interstitial H near the interface of Al2O3 on cation-terminated In0.5Ga0.5As(001) (0.6 Å into the amorphous Al2O3 from interface 1, the upper cation-terminated (001) face of In0.5Ga0.5As against Al2O3, bonded to 1 O at charge +1, bonded to 1 O at charge -1) was studied in TASK (remark: one site in one model; one charge is only metastable; includes a wider rearrangement of the stack; the H stays a proton, with its electrons on the stack's own atoms; the same calculation in HSE06 missed its lab check), where its defect transition level (+1/-1) above EV of In0.5Ga0.5As equals 1.17 eV.